Formula  Space group  Functional  net magnetization [μ_B/atom]
MgPtGa  F$\bar{4}$3m  r2SCAN  0.00
Li$_2$Ca  P6$_2$22  r2SCAN  0.00
GeAs$_4$Te$_7$  P$\bar{3}$m1  vdW-DF-cx  0.00
Ca$_3$Ni$_4$O$_8$  R$\bar{3}$m  r2SCAN+U  0.00